Computed values

According to r2SCAN, Sc2AgZn (Fm-3m) has a volume per atom of 19.3 Å³ per atom. At the r2SCAN+rVV10 level, CuNi$_{2}$Se$_{3}$ (copper nickel selenide) (P2$_{1}$/m) shows a highest spin moment in any atom-centred sphere of 0.51 μB. According to r2SCAN+rVV10, KY$_{2}$I$_{7}$ (potassium yttrium iodide) (Cmmm) has an energy above hull (E$_{hull}$) of 127 meV/atom, an atomisation energy per atom of 3.49 eV atom⁻¹, a theoretical density of 4.11 g/cm³ and a spin-orbit-corrected formation energy per atom of -1.497 eV atom⁻¹. According to r2SCAN, Th9PaO20 (P-1) has a mean Bader atomic volume of thorium of 17.1 Å3, a mean Bader atomic volume of protactinium of 16.8 Å3 and a mean Bader atomic volume of oxygen of 13.3 Å3. At the r2SCAN level, the Hf-Co-Al compound Hf$_{5}$Co$_{6}$Al (Immm) shows a ρλ figure of merit along the worst transport axis of 30.2 ×10⁻¹⁶ Ω m² and a spin polarization of the current of 97 %. According to r2SCAN, the Au-Sn compound Au$_{3}$Sn$_{2}$ (Fdd2) has a density of states at the Fermi energy including spin-orbit interaction of 0.26 per eV per atom. At the r2SCAN+rVV10 level, SrInSe$_{2}$ (strontium indium selenide) (P4/mmm) shows a stiffness coefficient c$_{11}$ of 83.4 GPa, a stiffness coefficient c$_{12}$ of 39.9 GPa, a stiffness coefficient c$_{13}$ of 28.7 GPa, a stiffness coefficient c$_{33}$ of 95.5 GPa, a stiffness coefficient c$_{44}$ of 13.2 GPa and a stiffness coefficient c$_{66}$ of 35.6 GPa. According to r2SCAN, FrSc(CO$_{3}$)$_{2}$ (C2/c) has a ΔE(VB1–VB2) of 0.00 eV. At the r2SCAN+U level, ordered Sr$_{0.5}$Ca$_{3.5}$Co$_{3}$FeO$_{12}$ (Amm2) shows a magnetization M of 0.45 Bohr magnetons per atom. According to r2SCAN+rVV10, C$_{5}$H$_{12}$N$_{2}$O (C2/c) has a nitrogen 2p occupation number per atom of 3.2 and an occupied N 2p band centre relative to the VBM of -4.24 eV. At the r2SCAN+rVV10 level, C$_{15}$H$_{19}$ClN$_{2}$OS (P$\bar{1}$) shows a volume per atom of 9.5 Å³ per atom. At the r2SCAN+rVV10 level, C$_{14}$H$_{14}$N$_{4}$O$_{4}$ (P$\bar{1}$) shows a nearest-neighbour H–O distance of 1.04 Å, a nearest-neighbour C–H distance of 1.08 Å, a nearest-neighbour C–O distance of 1.22 Å, a N–N nearest-neighbor distance of 1.25 Å, a nearest-neighbour C–N distance of 1.33 Å and a C–C nearest-neighbor distance of 1.38 Å. According to r2SCAN, AgPdAuO4 (Imma) has a ratio of bulk modulus to shear modulus of 5.60, a longitudinal sound velocity of 4.25 km s⁻¹, a transverse acoustic velocity of 1.61 km s⁻¹, a Debye-averaged speed of sound of 1.83 km s⁻¹, a Debye temperature T$_{D}$ of 230 K and a minimum lattice contribution to the thermal conductivity of 0.74 W/(m K). According to r2SCAN, the Tm-Pd-Ga compound TmPdGa (Pnma) (remark: metallic, and in good metals electrons carry most of the heat) has a ratio of bulk modulus to shear modulus of 3.83, a longitudinal sound velocity of 3.83 km s⁻¹, a transverse acoustic velocity of 1.69 km s⁻¹, a Debye-averaged speed of sound of 1.90 km s⁻¹, a Debye temperature T$_{D}$ of 213 K and a minimum lattice contribution to the thermal conductivity of 0.57 W/(m K). According to r2SCAN, ScAl2B28 (P1) has an average Sc Bader charge of 1.75 e, an average Al Bader charge of 2.22 e and an average B Bader charge of -0.22 e. According to r2SCAN+rVV10 shifted to the HSE06 gap, Na$_{2}$TlPuBr$_{6}$ (sodium thallium plutonium bromide) (R3) has a refractive index in the long-wavelength limit of 1.77, a high-frequency dielectric constant of 3.12, a refractive index at 589 nm of 1.80, a long-wavelength birefringence of 0.011, a Δn at 589 nm of 0.012 and a constringence of 35.